Task: estimate the r²SCAN with a full core hole result for an O atom (neighbours Ga at 1.86 Å (which has 4 O), In at 2.10 Å (5 O), In at 2.13 Å (6 O)) in In-Ga-Zn oxide (amorphous, 2:2:1 metal atomic ratio) (sample 5, generated by quenching, no defect introduced, smeared by 1 eV, energy axis anchored to the peak position measured for ZnO) (remark: such values missed their lab check; a learned potential made the glass).
Answer: oxygen K-edge XAS onset (0.25 Mb cross-section threshold) 531.73 eV, absorption-weighted mean photon energy ⟨E⟩ at the O K edge from 528 to 548 eV 538.74 eV, location of the 1st of 3 maxima in the O K-edge absorption cross-section 534.7 eV, O K-edge absorption peak energy (2nd of 3 peaks) 538.0 eV and energy position of peak 3 of 3 in the O K-edge absorption spectrum 545.0 eV

Q: What does r²SCAN with a full core hole give for an O atom (neighbours Zn at 1.92 Å (which has 4 O), Zn at 1.93 Å (4 O), In at 2.06 Å (5 O), Zn at 2.32 Å (4 O); 3.52 Å from the defect) at an O vacancy (charge +2; the missing O was bonded to 2 In and 1 Zn; nearest metals In at 2.4 Å, In at 2.4 Å, Zn at 2.7 Å, Zn at 3.0 Å and Zn at 3.4 Å) in In-Zn-O in the amorphous phase (In:Zn at. ratio 1:3) (spectral broadening 1 eV, measured ZnO peak used as the energy calibration standard) (remark: such values missed their lab check; a learned potential made the glass)?
A: The oxygen K-edge XAS onset (0.25 Mb cross-section threshold) is 531.72 eV, the absorption-weighted mean photon energy ⟨E⟩ at the O K edge from 528 to 548 eV is 538.55 eV, the location of the 1st of 3 maxima in the O K-edge absorption cross-section is 534.2 eV, the O K-edge absorption peak energy (2nd of 3 peaks) is 536.9 eV and the energy position of peak 3 of 3 in the O K-edge absorption spectrum is 540.7 eV.

Q: What does LAK with a full core hole on r²SCAN geometries give for an O atom (neighbours Ga at 1.85 Å (which has 4 O), In at 2.15 Å (6 O), In at 2.20 Å (5 O)) in In-Ga-Zn oxide (amorphous, 5:1:3 metal atomic ratio) (sample 5, generated by quenching, no defect introduced, smeared by 1 eV, energy axis anchored to the peak position measured for ZnO) (remark: such values missed their lab check; a learned potential made the glass)?
A: The oxygen K-edge XAS onset (0.25 Mb cross-section threshold) is 531.67 eV, the absorption-weighted mean photon energy ⟨E⟩ at the O K edge from 528 to 548 eV is 538.18 eV, the location of the 1st of 2 maxima in the O K-edge absorption cross-section is 533.6 eV and the O K-edge absorption peak energy (2nd of 2 peaks) is 536.8 eV.

Q: What does r²SCAN with half a core hole give for the O atom (of those within 4 Å) whose 1s level changes most at an O vacancy (charge +2) in low-density non-crystalline InGaZnO₄ (mass density 5.24 g/cm³) (remark: such values missed their lab check; a learned potential made the glass; some sites aren't minima in HSE06; most sites include a lasting rearrangement of the glass)?
A: The site-averaged O K-edge XANES onset energy (3 sites with 2 In, 1 Ga, and 1 Zn nearest neighbors, 0.25 Mb cross-section criterion, 1 eV broadening, energy scale aligned with the measured ZnO peak) is 531.26 eV, the ⟨E_onset⟩ of O K-edge XAS over the 4 sites bound to 2 In and 1 Zn (σ = 0.25 Mb, 1 eV smearing, energy scale set by the measured ZnO peak) is 531.05 eV, the ⟨E_onset⟩ of O K-edge XAS over the 3 sites bound to 2 In and 2 Zn (σ = 0.25 Mb, 1 eV smearing, energy scale set by the measured ZnO peak) is 531.36 eV, the site-averaged O K-edge XANES onset energy (5 sites with 1 In, 1 Ga, and 1 Zn nearest neighbors, 0.25 Mb cross-section criterion, 1 eV broadening, energy scale aligned with the measured ZnO peak) is 531.48 eV, the site-averaged O K-edge XANES centroid (35 sites, range 528–548 eV, broadening 1 eV, aligned to the experimental ZnO peak) is 538.75 eV and the centroid energy Ec of the O K-edge X-ray absorption spectrum (integration window 528–548 eV, 1 eV broadening, measured ZnO peak as energy calibrant, smallest value for 35 sites) is 537.77 eV.

Task: estimate the LAK with a full core hole on r²SCAN geometries result for an O atom (neighbours Ga at 1.84 Å (which has 4 O), In at 2.03 Å (5 O), Zn at 2.07 Å (5 O)) in In-Ga-Zn oxide (amorphous, 1:4:1 metal atomic ratio) (sample 1, generated by quenching, no defect introduced, smeared by 1 eV, energy axis anchored to the peak position measured for ZnO) (remark: such values missed their lab check; a learned potential made the glass).
Answer: oxygen K-edge XAS onset (0.25 Mb cross-section threshold) 532.10 eV, absorption-weighted mean photon energy ⟨E⟩ at the O K edge from 528 to 548 eV 538.74 eV, location of the 1st of 3 maxima in the O K-edge absorption cross-section 533.9 eV, O K-edge absorption peak energy (2nd of 3 peaks) 536.2 eV and energy position of peak 3 of 3 in the O K-edge absorption spectrum 538.4 eV

Task: estimate the r²SCAN with half a core hole result for an O atom (neighbours Ga at 1.85 Å (which has 5 O), Zn at 1.94 Å (4 O), In at 2.27 Å (5 O)) in In-Ga-Zn oxide (amorphous, 1:2:1 metal atomic ratio) (sample 6, generated by quenching, no defect introduced, smeared by 1 eV, energy axis anchored to the peak position measured for ZnO) (remark: such values missed their lab check; a learned potential made the glass).
Answer: oxygen K-edge XAS onset (0.25 Mb cross-section threshold) 531.63 eV, absorption-weighted mean photon energy ⟨E⟩ at the O K edge from 528 to 548 eV 538.41 eV and O K-edge absorption peak energy (single peak) 537.3 eV

Task: estimate the r²SCAN with half a core hole result for an O atom (neighbours Ga at 1.85 Å (which has 4 O), Ga at 1.93 Å (5 O), Ga at 1.93 Å (5 O); 3.09 Å from the defect) at an O vacancy (charge 0; the missing O was bonded to 3 Ga; nearest metals Ga at 1.6 Å, Ga at 1.7 Å, Ga at 2.3 Å, Ga at 2.9 Å and Ga at 3.1 Å) in In-Ga-O in the amorphous phase (In:Ga at. ratio 1:2) (spectral broadening 1 eV, measured ZnO peak used as the energy calibration standard) (remark: such values missed their lab check; a learned potential made the glass).
Answer: oxygen K-edge XAS onset (0.25 Mb cross-section threshold) 532.32 eV, absorption-weighted mean photon energy ⟨E⟩ at the O K edge from 528 to 548 eV 539.50 eV, location of the 1st of 4 maxima in the O K-edge absorption cross-section 534.9 eV, O K-edge absorption peak energy (2nd of 4 peaks) 537.3 eV, energy position of peak 3 of 4 in the O K-edge absorption spectrum 541.5 eV and E_peak (O K-edge XAS, peak 4 of 4) 545.5 eV

Q: What does r²SCAN with a full core hole give for an O atom (neighbours Ga at 1.85 Å (which has 4 O), In at 2.12 Å (5 O), In at 2.25 Å (6 O)) in In-Ga-Zn oxide (amorphous, 3:2:1 metal atomic ratio) (sample 8, generated by quenching, no defect introduced, smeared by 1 eV, energy axis anchored to the peak position measured for ZnO) (remark: such values missed their lab check; a learned potential made the glass)?
A: The oxygen K-edge XAS onset (0.25 Mb cross-section threshold) is 531.69 eV, the absorption-weighted mean photon energy ⟨E⟩ at the O K edge from 528 to 548 eV is 538.05 eV, the location of the 1st of 3 maxima in the O K-edge absorption cross-section is 534.0 eV, the O K-edge absorption peak energy (2nd of 3 peaks) is 537.0 eV and the energy position of peak 3 of 3 in the O K-edge absorption spectrum is 544.6 eV.

Task: estimate the LAK with a full core hole on r²SCAN geometries result for an O atom (neighbours Ga at 1.82 Å (which has 5 O), Zn at 1.91 Å (4 O), In at 2.10 Å (6 O)) in In-Ga-Zn oxide (amorphous, 1:1:4 metal atomic ratio) (sample 6, generated by quenching, no defect introduced, smeared by 1 eV, energy axis anchored to the peak position measured for ZnO) (remark: such values missed their lab check; a learned potential made the glass).
Answer: oxygen K-edge XAS onset (0.25 Mb cross-section threshold) 532.08 eV, absorption-weighted mean photon energy ⟨E⟩ at the O K edge from 528 to 548 eV 538.69 eV, location of the 1st of 3 maxima in the O K-edge absorption cross-section 533.9 eV, O K-edge absorption peak energy (2nd of 3 peaks) 537.6 eV and energy position of peak 3 of 3 in the O K-edge absorption spectrum 545.1 eV

Q: What does r²SCAN with a full core hole give for an O atom (neighbours Zn at 1.97 Å (which has 4 O), Zn at 1.98 Å (4 O), In at 2.10 Å (6 O), In at 2.27 Å (6 O)) in In-Zn-O in the amorphous phase (In:Zn at. ratio 1:2) (sample 5, generated by quenching, no defect introduced, smeared by 1 eV, energy axis anchored to the peak position measured for ZnO) (remark: such values missed their lab check; a learned potential made the glass)?
A: The oxygen K-edge XAS onset (0.25 Mb cross-section threshold) is 532.05 eV, the absorption-weighted mean photon energy ⟨E⟩ at the O K edge from 528 to 548 eV is 538.42 eV, the location of the 1st of 4 maxima in the O K-edge absorption cross-section is 533.6 eV, the O K-edge absorption peak energy (2nd of 4 peaks) is 536.9 eV, the energy position of peak 3 of 4 in the O K-edge absorption spectrum is 538.3 eV and the E_peak (O K-edge XAS, peak 4 of 4) is 542.8 eV.

Q: What does r²SCAN with half a core hole give for an O atom (neighbours Ga at 1.88 Å (which has 4 O), Zn at 2.01 Å (4 O), Zn at 2.03 Å (4 O), Zn at 2.03 Å (4 O)) in Ga-Zn-O in the amorphous phase (Ga:Zn at. ratio 2:1) (sample 4, generated by quenching, no defect introduced, smeared by 1 eV, energy axis anchored to the peak position measured for ZnO) (remark: such values missed their lab check; a learned potential made the glass)?
A: The oxygen K-edge XAS onset (0.25 Mb cross-section threshold) is 533.01 eV, the absorption-weighted mean photon energy ⟨E⟩ at the O K edge from 528 to 548 eV is 538.75 eV, the location of the 1st of 3 maxima in the O K-edge absorption cross-section is 535.7 eV, the O K-edge absorption peak energy (2nd of 3 peaks) is 538.5 eV and the energy position of peak 3 of 3 in the O K-edge absorption spectrum is 543.9 eV.

Q: What does LAK with a full core hole on r²SCAN geometries give for an O atom (neighbours Ga at 1.85 Å (which has 4 O), Ga at 1.86 Å (4 O), In at 2.19 Å (6 O)) in amorphous In-Ga-Zn oxide (In:Ga:Zn = 4:2:3) (defect-free, quenched sample 5, 1 eV broadening, energy scale calibrated to ZnO's measured peak) (remark: such values missed their lab check; a learned potential made the glass)?
A: The oxygen K-edge XAS onset (0.25 Mb cross-section threshold) is 532.62 eV, the absorption-weighted mean photon energy ⟨E⟩ at the O K edge from 528 to 548 eV is 538.61 eV, the location of the 1st of 3 maxima in the O K-edge absorption cross-section is 534.3 eV, the O K-edge absorption peak energy (2nd of 3 peaks) is 535.9 eV and the energy position of peak 3 of 3 in the O K-edge absorption spectrum is 538.9 eV.

Q: What does r²SCAN with half a core hole give for the mean spectrum of 8 random O atoms in In-Ga-O in the amorphous phase (In:Ga at. ratio 1:5) (sample 5, generated by quenching, no defect introduced, smeared by 1 eV, energy axis anchored to the peak position measured for ZnO) (remark: such values missed their lab check; a learned potential made the glass)?
A: The oxygen K-edge XAS onset (0.25 Mb cross-section threshold) is 532.78 eV, the absorption-weighted mean photon energy ⟨E⟩ at the O K edge from 528 to 548 eV is 539.29 eV, the location of the 1st of 2 maxima in the O K-edge absorption cross-section is 534.9 eV and the O K-edge absorption peak energy (2nd of 2 peaks) is 537.9 eV.

Q: What does r²SCAN with a full core hole give for a random O atom in In-Ga-Zn oxide (amorphous, 2:1:2 metal atomic ratio) (pristine) (remark: such values missed their lab check; a learned potential made the glass)?
A: The ⟨E_onset⟩ of O K-edge XAS over the 3 sites bound to 2 In and 2 Ga (σ = 0.25 Mb, 1 eV smearing, energy scale set by the measured ZnO peak) is 532.28 eV, the site-averaged O K-edge XANES onset energy (5 sites with 2 In, 1 Ga, and 1 Zn nearest neighbors, 0.25 Mb cross-section criterion, 1 eV broadening, energy scale aligned with the measured ZnO peak) is 532.04 eV, the ⟨E_onset⟩ of O K-edge XAS over the 8 sites bound to 2 In and 2 Zn (σ = 0.25 Mb, 1 eV smearing, energy scale set by the measured ZnO peak) is 531.81 eV, the ⟨E_onset⟩ of O K-edge XAS over the 7 sites bound to 3 In and 1 Zn (σ = 0.25 Mb, 1 eV smearing, energy scale set by the measured ZnO peak) is 531.52 eV, the site-averaged O K-edge XANES onset energy (6 sites with 1 In, 1 Ga, and 1 Zn nearest neighbors, 0.25 Mb cross-section criterion, 1 eV broadening, energy scale aligned with the measured ZnO peak) is 532.00 eV and the site-averaged O K-edge XANES onset energy (3 sites with 1 In, 1 Ga, and 2 Zn nearest neighbors, 0.25 Mb cross-section criterion, 1 eV broadening, energy scale aligned with the measured ZnO peak) is 532.12 eV.

Task: estimate the r²SCAN with a full core hole result for an O atom (neighbours Ga at 1.91 Å (which has 6 O), In at 2.06 Å (5 O), In at 2.12 Å (6 O)) in In-Ga-O in the amorphous phase (In:Ga at. ratio 2:1) (sample 5, generated by quenching, no defect introduced, smeared by 1 eV, energy axis anchored to the peak position measured for ZnO) (remark: such values missed their lab check; a learned potential made the glass).
Answer: oxygen K-edge XAS onset (0.25 Mb cross-section threshold) 531.69 eV, absorption-weighted mean photon energy ⟨E⟩ at the O K edge from 528 to 548 eV 538.66 eV, location of the 1st of 4 maxima in the O K-edge absorption cross-section 535.2 eV, O K-edge absorption peak energy (2nd of 4 peaks) 536.8 eV, energy position of peak 3 of 4 in the O K-edge absorption spectrum 540.0 eV and E_peak (O K-edge XAS, peak 4 of 4) 544.9 eV

Task: estimate the LAK with a full core hole on r²SCAN geometries result for an O atom (neighbours In at 2.18 Å (which has 6 O), In at 2.25 Å (6 O), In at 2.25 Å (7 O), In at 2.28 Å (6 O)) in In-Zn-O in the amorphous phase (In:Zn at. ratio 5:1) (sample 6, generated by quenching, no defect introduced, smeared by 1 eV, energy axis anchored to the peak position measured for ZnO) (remark: such values missed their lab check; a learned potential made the glass).
Answer: oxygen K-edge XAS onset (0.25 Mb cross-section threshold) 531.41 eV, absorption-weighted mean photon energy ⟨E⟩ at the O K edge from 528 to 548 eV 538.37 eV, location of the 1st of 3 maxima in the O K-edge absorption cross-section 533.0 eV, O K-edge absorption peak energy (2nd of 3 peaks) 538.4 eV and energy position of peak 3 of 3 in the O K-edge absorption spectrum 543.4 eV

Q: What does r²SCAN with half a core hole give for an O atom (neighbours In at 2.12 Å (which has 5 O), In at 2.14 Å (6 O), In at 2.22 Å (5 O), In at 2.28 Å (6 O)) in a-In₂O₃ (sample 7, generated by quenching, no defect introduced, smeared by 1 eV, energy axis anchored to the peak position measured for ZnO) (remark: such values missed their lab check; a learned potential made the glass)?
A: The oxygen K-edge XAS onset (0.25 Mb cross-section threshold) is 531.64 eV, the absorption-weighted mean photon energy ⟨E⟩ at the O K edge from 528 to 548 eV is 538.32 eV, the location of the 1st of 3 maxima in the O K-edge absorption cross-section is 533.5 eV, the O K-edge absorption peak energy (2nd of 3 peaks) is 539.7 eV and the energy position of peak 3 of 3 in the O K-edge absorption spectrum is 546.1 eV.

Task: estimate the r²SCAN with half a core hole result for an O atom (neighbours Ga at 1.86 Å (which has 4 O), In at 2.06 Å (4 O), In at 2.18 Å (6 O)) in In-Ga-Zn oxide (amorphous, 3:1:1 metal atomic ratio) (sample 5, generated by quenching, no defect introduced, smeared by 1 eV, energy axis anchored to the peak position measured for ZnO) (remark: such values missed their lab check; a learned potential made the glass).
Answer: oxygen K-edge XAS onset (0.25 Mb cross-section threshold) 531.54 eV, absorption-weighted mean photon energy ⟨E⟩ at the O K edge from 528 to 548 eV 538.49 eV and O K-edge absorption peak energy (single peak) 537.8 eV

Task: estimate the LAK with a full core hole on r²SCAN geometries result for an O atom (neighbours Ga at 1.85 Å (which has 4 O), Zn at 1.90 Å (4 O), Zn at 1.91 Å (4 O)) in In-Ga-Zn oxide (amorphous, 1:3:6 metal atomic ratio) (sample 6, generated by quenching, no defect introduced, smeared by 1 eV, energy axis anchored to the peak position measured for ZnO) (remark: such values missed their lab check; a learned potential made the glass).
Answer: oxygen K-edge XAS onset (0.25 Mb cross-section threshold) 532.03 eV, absorption-weighted mean photon energy ⟨E⟩ at the O K edge from 528 to 548 eV 538.61 eV, location of the 1st of 2 maxima in the O K-edge absorption cross-section 536.8 eV and O K-edge absorption peak energy (2nd of 2 peaks) 546.7 eV

Q: What does r²SCAN with a full core hole give for an O atom (neighbours Ga at 1.93 Å (which has 4 O), Zn at 1.95 Å (4 O), Zn at 2.07 Å (4 O), In at 2.38 Å (6 O)) in In-Ga-Zn oxide (amorphous, 2:1:3 metal atomic ratio) (defect-free, quenched sample 6, rearranged to a lower-energy structure, broadened by 1 eV, energy axis aligned to the experimental ZnO peak) (remark: such values missed their lab check; a learned potential made the glass)?
A: The oxygen K-edge XAS onset (0.25 Mb cross-section threshold) is 532.39 eV, the absorption-weighted mean photon energy ⟨E⟩ at the O K edge from 528 to 548 eV is 538.15 eV, the location of the 1st of 4 maxima in the O K-edge absorption cross-section is 534.5 eV, the O K-edge absorption peak energy (2nd of 4 peaks) is 537.6 eV, the energy position of peak 3 of 4 in the O K-edge absorption spectrum is 544.0 eV and the E_peak (O K-edge XAS, peak 4 of 4) is 547.2 eV.

Q: What does r²SCAN with a full core hole give for a hydroxyl's O at interstitial H (charge +1) in amorphous In-Zn oxide (In:Zn = 1:5) (remark: such values missed their lab check; a learned potential made the glass; some sites include a lasting rearrangement of the glass)?
A: The O K-edge XAS onset energy averaged over 27 sites (at a cross section of 0.25 Mb, broadened by 1 eV, aligned to the experimental ZnO peak) is 533.38 eV, the 27-site minimum of the O K-shell photoabsorption threshold Eth (0.25 Mb crossing, 1 eV smearing, calibrated to the experimental ZnO peak position) is 532.13 eV, the 27-site maximum of the O K-shell photoabsorption threshold Eth (0.25 Mb crossing, 1 eV smearing, calibrated to the experimental ZnO peak position) is 533.96 eV, the standard deviation (1σ) of the O K-edge absorption onset over 27 sites is 0.35 eV, the ⟨E_onset⟩ of O K-edge XAS over the 6 sites bound to 1 In and 2 Zn (σ = 0.25 Mb, 1 eV smearing, energy scale set by the measured ZnO peak) is 533.38 eV and the mean O K-edge NEXAFS onset of the 19 sites having 3 Zn as bonded neighbours (threshold of 0.25 Mb, spectra broadened by 1 eV and calibrated to the experimental peak of ZnO) is 533.40 eV.

Q: What does r²SCAN with a full core hole give for an O atom (neighbours Ga at 1.82 Å (which has 4 O), Ga at 1.84 Å (4 O), Zn at 2.00 Å (4 O)) in Ga-Zn-O in the amorphous phase (Ga:Zn at. ratio 5:1) (sample 7, generated by quenching, no defect introduced, smeared by 1 eV, energy axis anchored to the peak position measured for ZnO) (remark: such values missed their lab check; a learned potential made the glass)?
A: The oxygen K-edge XAS onset (0.25 Mb cross-section threshold) is 532.86 eV, the absorption-weighted mean photon energy ⟨E⟩ at the O K edge from 528 to 548 eV is 538.63 eV, the location of the 1st of 2 maxima in the O K-edge absorption cross-section is 535.2 eV and the O K-edge absorption peak energy (2nd of 2 peaks) is 539.2 eV.

Q: What does LAK with a full core hole on r²SCAN geometries give for an O atom (neighbours Ga at 1.96 Å (which has 4 O), Ga at 2.02 Å (5 O), In at 2.19 Å (6 O), In at 2.35 Å (6 O)) in In-Ga-Zn oxide (amorphous, 2:3:1 metal atomic ratio) (sample 3, generated by quenching, no defect introduced, smeared by 1 eV, energy axis anchored to the peak position measured for ZnO) (remark: such values missed their lab check; a learned potential made the glass)?
A: The oxygen K-edge XAS onset (0.25 Mb cross-section threshold) is 532.25 eV, the absorption-weighted mean photon energy ⟨E⟩ at the O K edge from 528 to 548 eV is 538.26 eV, the location of the 1st of 2 maxima in the O K-edge absorption cross-section is 533.9 eV and the O K-edge absorption peak energy (2nd of 2 peaks) is 539.2 eV.

Task: estimate the r²SCAN with half a core hole result for an O atom (neighbours Ga at 1.92 Å (which has 4 O), Ga at 2.00 Å (5 O), In at 2.32 Å (6 O), In at 2.34 Å (6 O); 2.5 Å from the defect) at an O vacancy (charge +2; the missing O was bonded to 3 In and 1 Ga; nearest metals In at 2.0 Å, In at 2.0 Å, Ga at 2.2 Å, In at 2.6 Å and Ga at 3.7 Å) in In-Ga-O in the amorphous phase (In:Ga at. ratio 3:1) (spectral broadening 1 eV, measured ZnO peak used as the energy calibration standard) (remark: such values missed their lab check; a learned potential made the glass).
Answer: oxygen K-edge XAS onset (0.25 Mb cross-section threshold) 531.97 eV, absorption-weighted mean photon energy ⟨E⟩ at the O K edge from 528 to 548 eV 538.57 eV, location of the 1st of 2 maxima in the O K-edge absorption cross-section 534.6 eV and O K-edge absorption peak energy (2nd of 2 peaks) 539.0 eV

Task: estimate the r²SCAN with half a core hole result for an O atom (neighbours Ga at 1.92 Å (which has 3 O), In at 2.15 Å (5 O), In at 2.23 Å (6 O), In at 2.39 Å (6 O); 3.2 Å from the defect) at an O vacancy (charge 0; the missing O was bonded to 1 In, 1 Ga and 1 Zn; nearest metals Ga at 1.5 Å, In at 1.9 Å, Zn at 2.5 Å, Ga at 3.4 Å and Zn at 3.5 Å) in In-Ga-Zn oxide (amorphous, 2:1:1 metal atomic ratio) (spectral broadening 1 eV, measured ZnO peak used as the energy calibration standard) (remark: such values missed their lab check; a learned potential made the glass).
Answer: oxygen K-edge XAS onset (0.25 Mb cross-section threshold) 531.23 eV, absorption-weighted mean photon energy ⟨E⟩ at the O K edge from 528 to 548 eV 538.56 eV, location of the 1st of 3 maxima in the O K-edge absorption cross-section 533.7 eV, O K-edge absorption peak energy (2nd of 3 peaks) 538.0 eV and energy position of peak 3 of 3 in the O K-edge absorption spectrum 545.4 eV

Task: estimate the r²SCAN with half a core hole result for an O atom (of a hydroxyl; neighbours Zn at 2.12 Å (which has 4 O), In at 2.13 Å (5 O), In at 2.25 Å (6 O); H at 1.023 Å; 1.02 Å from the defect) at interstitial H (charge +1; as a hydroxyl; nearest metals In at 2.6 Å, In at 2.7 Å, In at 2.7 Å, Zn at 2.8 Å and In at 2.9 Å) in In-Zn-O in the amorphous phase (In:Zn at. ratio 2:1) (spectral broadening 1 eV, measured ZnO peak used as the energy calibration standard) (remark: such values missed their lab check; a learned potential made the glass; includes a lasting rearrangement of the glass).
Answer: oxygen K-edge XAS onset (0.25 Mb cross-section threshold) 533.03 eV, absorption-weighted mean photon energy ⟨E⟩ at the O K edge from 528 to 548 eV 540.04 eV, location of the 1st of 2 maxima in the O K-edge absorption cross-section 535.0 eV and O K-edge absorption peak energy (2nd of 2 peaks) 541.1 eV

Q: What does r²SCAN with half a core hole give for an O atom (neighbours Ga at 1.90 Å (which has 4 O), Zn at 2.20 Å (4 O), In at 2.24 Å (6 O), In at 2.25 Å (5 O)) in In-Ga-Zn oxide (amorphous, 1:1:2 metal atomic ratio) (sample 7, generated by quenching, no defect introduced, smeared by 1 eV, energy axis anchored to the peak position measured for ZnO) (remark: such values missed their lab check; a learned potential made the glass)?
A: The oxygen K-edge XAS onset (0.25 Mb cross-section threshold) is 531.92 eV, the absorption-weighted mean photon energy ⟨E⟩ at the O K edge from 528 to 548 eV is 538.40 eV, the location of the 1st of 2 maxima in the O K-edge absorption cross-section is 533.6 eV and the O K-edge absorption peak energy (2nd of 2 peaks) is 541.9 eV.

Q: What does r²SCAN with half a core hole give for an O atom (neighbours Ga at 1.87 Å (which has 4 O), Zn at 1.99 Å (4 O), Zn at 2.05 Å (5 O), Zn at 2.06 Å (4 O)) in Ga-Zn-O in the amorphous phase (Ga:Zn at. ratio 1:5) (sample 5, generated by quenching, no defect introduced, smeared by 1 eV, energy axis anchored to the peak position measured for ZnO) (remark: such values missed their lab check; a learned potential made the glass)?
A: The oxygen K-edge XAS onset (0.25 Mb cross-section threshold) is 532.39 eV, the absorption-weighted mean photon energy ⟨E⟩ at the O K edge from 528 to 548 eV is 538.96 eV, the location of the 1st of 3 maxima in the O K-edge absorption cross-section is 537.1 eV, the O K-edge absorption peak energy (2nd of 3 peaks) is 543.5 eV and the energy position of peak 3 of 3 in the O K-edge absorption spectrum is 545.8 eV.

Task: estimate the r²SCAN with a full core hole result for an O atom (neighbours Ga at 1.90 Å (which has 5 O), Zn at 1.99 Å (4 O), Zn at 2.08 Å (5 O), In at 2.48 Å (6 O)) in In-Ga-Zn oxide (amorphous, 3:1:2 metal atomic ratio) (sample 5, generated by quenching, no defect introduced, smeared by 1 eV, energy axis anchored to the peak position measured for ZnO) (remark: such values missed their lab check; a learned potential made the glass).
Answer: oxygen K-edge XAS onset (0.25 Mb cross-section threshold) 532.20 eV, absorption-weighted mean photon energy ⟨E⟩ at the O K edge from 528 to 548 eV 538.61 eV, location of the 1st of 2 maxima in the O K-edge absorption cross-section 534.3 eV and O K-edge absorption peak energy (2nd of 2 peaks) 536.8 eV

Task: estimate the r²SCAN with half a core hole result for an O atom (neighbours In at 2.17 Å (which has 6 O), In at 2.19 Å (6 O), In at 2.35 Å (6 O), In at 2.40 Å (5 O); 3.86 Å from the defect) at an O vacancy (charge 0; the missing O was bonded to 4 In; nearest metals In at 1.8 Å, In at 2.0 Å, In at 2.4 Å, In at 2.7 Å and In at 3.6 Å) in In-Ga-Zn oxide (amorphous, 4:1:1 metal atomic ratio) (spectral broadening 1 eV, measured ZnO peak used as the energy calibration standard) (remark: such values missed their lab check; a learned potential made the glass; it may ionize in a larger cell).
Answer: oxygen K-edge XAS onset (0.25 Mb cross-section threshold) 530.95 eV, absorption-weighted mean photon energy ⟨E⟩ at the O K edge from 528 to 548 eV 537.54 eV, location of the 1st of 2 maxima in the O K-edge absorption cross-section 533.2 eV and O K-edge absorption peak energy (2nd of 2 peaks) 536.9 eV

Q: What does r²SCAN with a full core hole give for an O atom (neighbours In at 2.08 Å (which has 5 O), In at 2.21 Å (5 O), Zn at 2.22 Å (6 O), In at 2.40 Å (5 O)) in amorphous In-Ga-Zn oxide (In:Ga:Zn = 5:1:6) (defect-free, quenched sample 7, 1 eV broadening, energy scale calibrated to ZnO's measured peak) (remark: such values missed their lab check; a learned potential made the glass)?
A: The oxygen K-edge XAS onset (0.25 Mb cross-section threshold) is 531.16 eV, the absorption-weighted mean photon energy ⟨E⟩ at the O K edge from 528 to 548 eV is 537.92 eV, the location of the 1st of 3 maxima in the O K-edge absorption cross-section is 532.7 eV, the O K-edge absorption peak energy (2nd of 3 peaks) is 534.9 eV and the energy position of peak 3 of 3 in the O K-edge absorption spectrum is 537.5 eV.